Simulation summary

[SevenNet-0 (machine-learned potential)] TaMn₃Pd₁₂ (No. 123): lowest optical phonon at the zone centre (negative if imaginary) = 41.68 cm⁻¹
[PET-OMat-S (machine-learned potential)] PbHgSn₂SeS₃ (No. 8): lowest optical phonon at the zone centre (negative if imaginary) = -55.28 cm⁻¹
[PET-OMat-S (machine-learned potential)] V5CoSi2 (P-4m2): lowest optical phonon at the zone centre (negative if imaginary) = 175.6 cm⁻¹
[DFT-r2SCAN] Ir6Al5Si (Cmmm): lowest optical phonon at the zone centre (negative if imaginary) = 74.93 cm⁻¹
[PET-OMat-S (machine-learned potential)] ordered RbK₀.₅Na₀.₅CuP (No. 6): lowest optical phonon at the zone centre (negative if imaginary) = 58.11 cm⁻¹
[vdW-DF] ZrSiS (No. 129), -3% biaxial strain in the (110) plane: lowest optical phonon at the zone centre (negative if imaginary) = 124.7 cm⁻¹
[DFT-HSE06] ScPtAu₂ (No. 123): lowest optical phonon at the zone centre (negative if imaginary) = 78.37 cm⁻¹
[PET-OMat-S+D3(BJ) (machine-learned potential)] Mg₂SnZnSe₄ (No. 12): lowest optical phonon at the zone centre (negative if imaginary) = 38.57 cm⁻¹
[DFT-PBEsol] Nb₁₁Mo (No. 65): lowest optical phonon at the zone centre (negative if imaginary) = 106.8 cm⁻¹
[MACE-MPA-0 (machine-learned potential)] Hf₄Fe₃Pt (No. 123): lowest optical phonon at the zone centre (negative if imaginary) = 39.45 cm⁻¹
[rVV10] C₂H₆N₄Se₂ (No. 14), at 4.5 GPa: lowest optical phonon at the zone centre (negative if imaginary) = 66.36 cm⁻¹
[PET-OMat-S (machine-learned potential)] Co₂Au₂In₃Sn (No. 25): lowest optical phonon at the zone centre (negative if imaginary) = 17.76 cm⁻¹
[HISS] HfWZr2Si4 (Pmm2): lowest optical phonon at the zone centre (negative if imaginary) = 33.22 cm⁻¹
[DFT-PBEsol] ordered Ba₀.₅Sr₀.₅AuSF (No. 99): lowest optical phonon at the zone centre (negative if imaginary) = -117.0 cm⁻¹
[SevenNet-l3i5 (machine-learned potential)] Ba2SrCl6 (P-62m): lowest optical phonon at the zone centre (negative if imaginary) = 42.38 cm⁻¹
[MACE-MPA-0 (machine-learned potential)] LaCrN₂ (No. 152): lowest optical phonon at the zone centre (negative if imaginary) = 85.75 cm⁻¹
[PET-OMat-S (machine-learned potential)] PdAuAg₂Sn₆ (No. 3) (remark: doubtful: it relaxed to a cell whose proportions differ from the given one's by over 8%): lowest optical phonon at the zone centre (negative if imaginary) = 21.90 cm⁻¹
[PET-MAD-S 1.6+D3(BJ) (machine-learned potential)] NaCdInCl₆ (No. 149): lowest optical phonon at the zone centre (negative if imaginary) = 45.87 cm⁻¹
[DFT-HSE06] HfRhIn₅ (No. 123): lowest optical phonon at the zone centre (negative if imaginary) = 72.13 cm⁻¹
[MACE-MPA-0 (machine-learned potential)] CsAgBr₂Cl (No. 139): lowest optical phonon at the zone centre (negative if imaginary) = 22.67 cm⁻¹
[PET-OMat-S+D3(BJ) (machine-learned potential)] Al2WO6 (P-31m): lowest optical phonon at the zone centre (negative if imaginary) = 265.3 cm⁻¹
[DFT-PBEsol] CsClF2 (R-3m): lowest optical phonon at the zone centre (negative if imaginary) = 48.27 cm⁻¹
[DFT-HSE06] ReRu₂Sb (No. 139): lowest optical phonon at the zone centre (negative if imaginary) = -30.49 cm⁻¹
[DFT-HSE06] ScMn₂In₄ (No. 139): lowest optical phonon at the zone centre (negative if imaginary) = 49.47 cm⁻¹
[DFT-PBEsol] ZrAg₃S₄ (No. 215): lowest optical phonon at the zone centre (negative if imaginary) = 40.55 cm⁻¹
[PET-OMat-S (machine-learned potential)] CoNi₅ (No. 123): lowest optical phonon at the zone centre (negative if imaginary) = 108.4 cm⁻¹
[PET-OMat-S (machine-learned potential)] Y₃Pt₄As₄ (No. 71): lowest optical phonon at the zone centre (negative if imaginary) = -63.82 cm⁻¹
[PET-MAD-S 1.6 (machine-learned potential)] KInSe (No. 63): lowest optical phonon at the zone centre (negative if imaginary) = 55.98 cm⁻¹
[PET-OMat-S (machine-learned potential)] Cu₂AuIn (No. 123): lowest optical phonon at the zone centre (negative if imaginary) = 59.86 cm⁻¹
[MACE-MPA-0 (machine-learned potential)] Sr₂PtAl (No. 160): lowest optical phonon at the zone centre (negative if imaginary) = 74.23 cm⁻¹
[PET-OMAD-S (machine-learned potential)] Ge₃Si₆C (No. 160): lowest optical phonon at the zone centre (negative if imaginary) = 56.23 cm⁻¹
[PET-OMat-S (machine-learned potential)] MgIrSn₂ (No. 63): lowest optical phonon at the zone centre (negative if imaginary) = 73.45 cm⁻¹